Calculated properties

Calculations on substitutional Cl in C [Fd-3m] (charge +1, spin 1, about C2v symmetry, nucleus: C with 3 C at 1.48 Å and 1 Cl at 2.03 Å, with the most spin, mean of 2 alike) with r2SCAN on HSE06 geometries (remark: in a test radical the isotropic part was over 25% off the all-electron value) yield an isotropic ¹³C hyperfine coupling constant of 87.1 MHz and a ¹³C anisotropic hyperfine parameter b (A∥ = a + 2b) of 39.9 MHz.
Calculations on a Zn atom (bonded to 5 O at 1.94 to 2.46 Å) in a-InGaZnO4 obtained at a quenching rate of 270 K ps⁻¹ (defect-free quenched configuration #2) with r2SCAN with semicore states (remark: such values missed their lab check; a learned potential made the glass) yield a C_Q(⁶⁷Zn) of -23.1 MHz.
With RPBE, we obtain for germanium dangling bond with two Ge neighbors and one O neighbor, near the interface between Ge(001) and GeO2 (0.9 Å into the Ge from interface 1, total charge 0, reaction: Ge• + H2 → Ge-H + H) (remark: one path at one site in one model; the released atom ends up bonded, not free; not checked against measurements) an initial-state energy relative to the isolated neutral dangling bond and gas-phase H2 of 0.79 eV, an ETS relative to neutral DB + H2(g) of 2.24 eV and an energy of the separated products relative to the separated reactants of 1.94 eV.
Calculations on the reaction GaCl* + F* + SiCl4(g) → GaCl2* + SiFCl3(g) at a top Ga atom (originally bonded to 3 N and 3 F) on GaN(0001), with three F for every four top Ga atoms (1.40 nm² supercell) with RPBE//r2SCAN+rVV10 (remark: not checked against measurements; the polar slab has an unscreened field) yield a reaction energy of the ligand's uptake of -0.65 eV.
With HSE, we obtain for substitutional Sn on the S site in freestanding 1T-HfS2 monolayer (remark: such sites, shapes and spins missed their lab check) a net spin magnetic moment (q = -1) of 1 μB, a distance from Sn to the nearest Hf atom, charge state q = -1 of 2.87 Å, a net atomic charge of Sn from Bader analysis, charge state -1 of -0.61 e, a net spin magnetic moment (q = -2) of 0.0 μB, a distance from Sn to the nearest Hf atom, charge state q = -2 of 2.82 Å and a net atomic charge of Sn from Bader analysis, charge state -2 of -0.92 e.
With rev-vdW-DF2, we obtain for the reaction CCCC* → 2 C2* on Si-terminated MnP-type RhSi(011) (axes b < a < c) a r‡(C–C), breaking bond of 2.22 Å, a magnitude of the imaginary vibrational wavenumber at the saddle point, slab kept rigid of 314 1/cm, a Bader charge on the adsorbate in the transition state (net) of -2.64 e and a change in forward activation energy on including zero-point energy of -0.08 eV.
With LAK ΔSCF on r2SCAN geometries, we obtain for an In atom (with a share of the trapped electrons; neighbours O at 2.08, 2.17, 2.21 and 2.29 Å; nearest metal In at 2.82 Å; 2.67 Å from the defect) at interstitial H (charge -1; as a hydroxyl; nearest metals Zn at 2.4 Å, Ga at 2.5 Å, In at 2.7 Å, In at 2.7 Å and In at 2.7 Å) in In-Ga-Zn oxide (amorphous, 2:1:3 metal atomic ratio) (remark: not checked against measurements; a learned potential made the glass; metals trap two of the electrons, and in HSE06 such forms are almost never as stable as charge +1; includes a lasting rearrangement of the glass; without the cell's charged background, about 0.2 eV higher per unit of positive charge) an In 3d core-level binding energy shift relative to the In average in the defect-free film of -0.13 eV.
Calculations on a single adatom of Mo at a step of type A (square microfacet) on Rh(111) with RPBE (remark: the same calculation in r2SCAN+rVV10 missed its lab check on metal adatoms; the adatom is metastable, as it's lower once it enters or rearranges the surface) yield an E_ads(step foot) relative to the gas-phase atom (negative = exothermic) of -5.409 eV.
With rev-vdW-DF2//r2SCAN+rVV10, we obtain for a full inhibitor layer of phenol (bound by phenol → C6H5O* + ½ H2) on bare Ru(0001) (1.57 nm² cell, 2.5 molecules per nm²) (remark: r2SCAN+rVV10 missed its lab check on layers' densities and losses) an average reaction energy per molecule of -2.45 eV and a reaction energy for re-adsorption of the most weakly bound molecule of -1.87 eV.
Calculations on the gas-phase dissociation SiMe(NEt2)⁺ → Si(NEt2) + CH3⁺ with ωB97M-V//ωB97X-D3(BJ) (remark: not checked against measurements) yield a dissociation energy at 0 K of 5.46 eV.
Calculations on the etch step (*GeH)(*Si)2SiH + HF(g) → (*GeH)(*Si)SiHF + *SiH (HF breaking the Si-Si back bond) on H/Si0.5Ge0.5(100)-(2×1) at a coverage of one H on each dimer atom (central Si, starting bonds to H/Si/Si/Ge = 1.49/2.35/2.36/2.46 Å, dissociation of the 2.36 Å bond, 1.22 nm² per cell) with r2SCAN+rVV10 (remark: one random arrangement of the alloy) yield a dipole change Δμ per cell along the outward surface normal (TS minus starting surface) of -0.09 e Å, a Hirshfeld partial charge on the reacting fluorine in the transition state of -0.20 e, a Hirshfeld partial charge on the reacting hydrogen in the transition state of 0.01 e and a change in outward dipole moment per cell from the initial surface to the adsorbed products of -0.11 e Å.
With r2SCAN+rVV10 on r2SCAN geometries, we obtain for the recoil ejection of Si(NH2) from the surface of β-Si3N4(10-10) with 4.5 NH2 and 4.5 NH per nm² (kick along the outward normal to the group Si(NH2) as a whole, which has 3 Si-N bonds to the surface and whose Si lies 2.23 Å below the highest atom, 1.32 nm² cell at 0 K) (remark: not checked against measurements) an energy required to fully detach neutral Si(NH2) without re-optimisation of either fragment of 12.90 eV.
Calculations on the dissociative (e,2e) reaction of gas-phase SiBrI2 leading to neutral SiI2 and the Br⁺ ion with r2SCAN-D4//ωB97X-D3(BJ) (remark: not checked against measurements) yield a thermochemical threshold at 0 K of 14.37 eV.
With r²SCAN, we obtain for an In atom (bonded to 5 O; 2.88 Å from the defect) at interstitial H (charge +1; as a hydroxyl; nearest metals In at 2.8 Å, Ga at 2.9 Å, In at 2.9 Å, In at 3.1 Å and In at 3.1 Å) in amorphous InGaO_x (In/Ga = 3/1) (remark: such values missed their lab check, which had only other elements; a learned potential made the glass; includes a lasting rearrangement of the glass) a ¹¹⁵In quadrupole coupling C_Q (eQV_zz/h) of 199 MHz and an EFG asymmetry parameter η of 0.67.
Calculations on Zn-doped rutile TiO2 with 2 Zn replacing Ti and 2 O vacancies per 8 formula units (lowest in energy of the arrangements tried, relaxed to σij = 0, P1 space group, indexed on the ideal rutile cell with a ≤ b) with DFT-LDA (remark: not checked against measurements; the rutile cell is probably only metastable; undoped rutile TiO2 comes out much too soft; includes local shifts around the defects) yield an average polar displacement of Ti along a of 0.004 Å, a site-averaged Ti polar displacement δb of 0.117 Å and a site-averaged Ti polar displacement δc of 0.129 Å.
Calculations on Se on the S site in molybdenite (MoS2) [P63/mmc] (growth conditions chosen to minimise the dopant's formation energy, chemical potentials of 0 eV (Se) and -0.35 eV (S) referenced to the elements) with r2SCAN+rVV10 with HSE06 band edges (remark: not checked against measurements) yield a ΔEf(q = 0) with the Fermi energy at the VBM of 0.02 eV and a defect formation energy E^f for a mid-gap Fermi level of 0.02 eV.